Calculated properties

According to RPA@r2SCAN, AlB2-type zirconium diboride in No. 191 has a heat of formation of -1.06 eV atom⁻¹. When ZrB2 (P6/mmm) is measured, the formation enthalpy is -76.7 kcal/mol (298 K).
At the EAM (force field) level, Pd$_{2}$PtAg in No. 123 shows a lowest ω$_{opt}$(Γ) (< 0 if imaginary) of 78.06 cm⁻¹.